* LiMnRhO4 in #74, +2% strain applied along the [100] axis: PET-OMat-S (machine-learned potential) E_strain 2.175 meV/atom, axial stress under uniaxial loading (tensile positive) 3.166 GPa
* Nb2CN in Cmmm, +1.5% shear strain between [010] and [001]: PET-MAD-S 1.6 (machine-learned potential) E_strain -0.078 meV/atom, τ 0.513 GPa
* GaAlNP in #156, -2% (0001) biaxial strain: LDA E_strain 9.219 meV/atom, average in-plane stress (tensile positive) -4.829 GPa
* ordered Hf0.25Zr0.75O2 in #38, -3% (001) biaxial strain: PET-MAD-S 1.6 (machine-learned potential) E_strain 38.09 meV/atom, average in-plane stress (tensile positive) -18.84 GPa
* trigonal Te, +3.6% (0001) biaxial strain: r2SCAN+D3(BJ) E_strain 5.011 meV/atom, average in-plane stress (tensile positive) 0.692 GPa
* ordered YScAl0.5In0.5N3 in #10, -1.5% (001) biaxial strain: PBEsol E_strain 7.811 meV/atom, average in-plane stress (tensile positive) -6.862 GPa
* thortveitite-type Y2Si2O7, +2% strain applied along the [001] axis: PET-OMat-S (machine-learned potential) E_strain 1.948 meV/atom, axial stress under uniaxial loading (tensile positive) 2.405 GPa
* ordered Hg0.5Zn0.5S0.5Se0.5 in #160, (0001) in-plane biaxial strain of +3%, no out-of-plane cell relaxation: Stillinger-Weber (force field) E_strain 20.41 meV/atom, average in-plane stress (tensile positive) 4.413 GPa